Simulation summary

## HF adsorbed on bare tetragonal SrTiO3(001), TiO2-ended, coverage 0.83 per nm², reacted: split into F (on Ti) and H (on O), 1 F-H bond opened
ωB97M-V//r2SCAN+rVV10 results
remark: not checked against measurements; the real surface's reconstruction is left out; other products may be lower
E_ads for reactive adsorption from the gas phase (negative if exothermic): -2.05 eV

## amorphous In-Ga-Zn oxide (In:Ga:Zn = 3:1:1), O atom (bonded to 4 In; 2.85 Å from the defect) at an O vacancy (charge 0; the missing O was bonded to 3 In; nearest metals In at 1.7 Å, In at 1.8 Å, In at 2.2 Å, In at 3.2 Å and Ga at 3.6 Å)
r²SCAN results
remark: not checked against measurements; a learned potential made the glass; with the core hole its sign may differ
O 1s binding energy shift in the initial-state approximation, relative to the O mean in the pristine film: -0.06 eV
initial-state contribution to the O 1s binding energy shift, referenced to the same atom with no defect present: 0.15 eV